DFT (r2SCAN) predicts that a substitutional titanium impurity at the hafnium site complexed with an oxygen self-interstitial in monoclinic HfO2 (space group P21/c) (charge +1, C1 symmetry, local vibrational mode: the only one, mainly a stretch of O-O) (remark: its lab check passed, but had no case like this) has an ω_harm of 957 cm-1, a ¹⁸O-labelled mode wavenumber in the harmonic approximation (label replacing the ¹⁶O of the defect) of 933 cm-1 and a harmonic vibrational frequency with one ¹⁶O atom 1.39 Å from the defect's O replaced by ¹⁸O of 929 cm-1.